{"formula": "Cu2FeAlO4", "sg": "P-3m1", "case": "(10-10) surface, 9.8 Å film", "xc": "PBEsol+DMFT", "maximum dynamically screened moment of a d shell in the paramagnetic state [Bohr magnetons]": 4.735, "max. d-shell μ_inst [Bohr magnetons]": 4.760}
{"formula": "In4PAs3", "sg": "Pmn2_1", "xc": "r²SCAN", "atomic volume [Å^3/atom]": 27.8}
{"formula": "K2AlF6", "case": "slab model of the (10-10) surface, about 10 Å thick (on the ordered crystal's own axes)", "xc": "TM", "near-Fermi-level density of states (DOS, window half-width ≈ 0.2 eV) [states/eV per atom]": 1.479}
{"formula": "(11-20)-oriented RaSnF6 surface", "sg": "R-3", "case": "11.3 Å film", "xc": "r²SCAN", "CBM depth below vacuum [eV]": 3.61}
{"formula": "Mg3Sc3Rh2", "sg": "P-62m", "case": "neutral Sc-on-Mg antisite, 24-atom cell, from the pure elements", "xc": "r²SCAN", "formation energy [eV]": 0.25}
{"formula": "(100)-oriented VW3N4 surface", "sg": "Imm2", "case": "7.1 Å film", "xc": "PBEsol", "near-Fermi-level density of states (DOS, window half-width ≈ 0.2 eV) [states/eV per atom]": 0.537}
{"formula": "Sc5PdNi4", "sg": "P4/mmm", "xc": "EV93", "near-Fermi-level density of states (DOS, window half-width ≈ 0.4 eV) [states/eV per atom]": 0.692}
{"formula": "SrWO4", "sg": "P2/c", "experiment": "SrWO4 (scheelite, I41/a): density 6.35 g/cm³ (calculated from X-ray cell)", "xc": "PBEsol", "lattice parameter a [Å]": 5.369, "cell parameter along the b axis [Å]": 5.782, "unit-cell parameter c [Å]": 5.332, "crystallographic density D_x [g cm⁻³]": 6.754, "average nearest-neighbour interatomic distance [Å]": 1.932, "β (conventional cell) [°]": 94.85}
{"formula": "V4Ru4Ir5", "sg": "I4/m", "case": "(101) surface, 10.5 Å film", "xc": "PBEsol", "surface formation energy [J m⁻²]": 3.41}
{"formula": "MnCrAlO4 spinel", "sg": "Imma", "case": "neutral aluminum-site vacancy (V_Al), 28-atom cell, from the pure elements", "xc": "r²SCAN", "remark": "doubtful", "formation energy [eV]": 8.45}
{"formula": "Y2IrNi3As4", "sg": "P-4m2", "case": "Pb substituting for As (site 1 of 3), 1 in 16", "xc": "PET-OMat-S (machine-learned potential)", "substitutional energy [eV]": 1.97}
{"formula": "Cr2InSe4", "sg": "I4_1/amd", "case": "cadmium at the indium position (Cd_In), 1 in 4", "xc": "r²SCAN", "near-Fermi-level density of states (DOS, window half-width ≈ 0.4 eV) [states/eV per atom]": 0.297, "spin polarisation near the Fermi level [%]": 79.37, "net magnetic moment of the simulation cell (spin only) [Bohr magnetons]": 26.44, "maximum local spin moment [Bohr magnetons]": 3.322}
{"formula": "(010)-oriented LiFeAl2O6 surface", "sg": "C2/m", "case": "4.2 Å film", "xc": "r2SCAN+rVV10", "remark": "not the ground state", "net spin moment [μB per atom]": 0.30}
{"formula": "FePd5", "sg": "Cmmm", "case": "(010) surface, 11.4 Å film", "xc": "PBEsol", "average nearest-neighbour interatomic distance [Å]": 2.652, "distance between the top and bottom atomic planes of the slab [Å]": 9.393, "shortest interatomic contact [Å]": 2.623}
{"formula": "Mo7WCr", "sg": "Fmm2", "xc": "r2SCAN+rVV10", "atomic volume [Å^3/atom]": 15.1}
{"formula": "LaY4In5", "sg": "P4/mmm", "case": "scandium at the yttrium position (Sc_Y) (site 1 of 2), 1 in 16", "xc": "HSE06", "remark": "doubtful: it includes the strain energy of another functional's geometry", "substitutional energy [eV]": 0.29}